potassium indium oxide KInO2 [P6_3/mmc, #194] / SevenNet-0 (machine-learned potential) / elastic constant C44 27.02 GPa / Poisson's ratio (Hill average) 0.297 / longitudinal speed of sound in a polycrystal 5.175 km/s / transverse speed of sound in a polycrystal 2.778 km/s / elastic Debye temperature 373.5 K
titanium tantalum aluminum carbide Ti2TaAlC2 [P3m1, #156] / MACE-MPA-0 (machine-learned potential) / elastic constant C44 111.9 GPa / Poisson's ratio (Hill average) 0.220 / longitudinal speed of sound in a polycrystal 6.840 km/s / transverse speed of sound in a polycrystal 4.098 km/s / elastic Debye temperature 576.1 K
ZrHfN2O [I4mm, #107] / MACE-MPA-0 (machine-learned potential) / elastic constant C44 17.15 GPa / Poisson's ratio (Hill average) 0.390 / longitudinal speed of sound in a polycrystal 5.370 km/s / transverse speed of sound in a polycrystal 2.284 km/s / elastic Debye temperature 294.2 K
calcium tin tungsten oxide CaSnWO6 [P312, #149] / MACE-MPA-0 (machine-learned potential) / elastic constant C44 38.45 GPa / Poisson's ratio (Hill average) 0.294 / longitudinal speed of sound in a polycrystal 5.333 km/s / transverse speed of sound in a polycrystal 2.879 km/s / elastic Debye temperature 396.7 K
ZrAlZn intermetallic [I4mm, #107] / PET-MAD-S 1.6 (machine-learned potential) / elastic constant C44 87.49 GPa / Poisson's ratio (Hill average) 0.327 / longitudinal speed of sound in a polycrystal 5.062 km/s / transverse speed of sound in a polycrystal 2.567 km/s / elastic Debye temperature 330.7 K
vanadium gallium fluoride VGaF6 [R-3, #148] / PBEsol / elastic constant C44 58.98 GPa / largest spin moment on one atom 1.616 μB / Poisson's ratio (Hill average) 0.077 / longitudinal speed of sound in a polycrystal 4.632 km/s / transverse speed of sound in a polycrystal 3.136 km/s / elastic Debye temperature 442.8 K
HgZn3S3Te [R3m] / PET-MAD-S 1.6+D3(BJ) (machine-learned potential) / elastic constant C44 18.87 GPa / Poisson's ratio (Hill average) 0.342 / longitudinal speed of sound in a polycrystal 4.025 km/s / transverse speed of sound in a polycrystal 1.974 km/s / elastic Debye temperature 233.6 K
europium iridium germanide EuIrGe2 [R-3m, #166] / MACE-MPA-0 (machine-learned potential) / elastic constant C44 47.33 GPa / Poisson's ratio (Hill average) 0.327 / longitudinal speed of sound in a polycrystal 3.377 km/s / transverse speed of sound in a polycrystal 1.711 km/s / elastic Debye temperature 208.1 K